{"formula": "chalcopyrite zinc tin arsenide", "case": "Ta_Sn center, sublattice concentration 1/8", "xc": "SCAN+rVV10", "M_tot per cell [μB]": 0.926, "maximum local spin moment [μB]": 0.535}
{"formula": "Al4PAsSb2", "sg": "P3m1, No. 156", "case": "Ti_Al center (next to 1 As and 3 Sb), sublattice concentration 1/36", "xc": "DFT (PBEsol)", "M_tot per cell [μB]": 0.902, "maximum local spin moment [μB]": 0.568}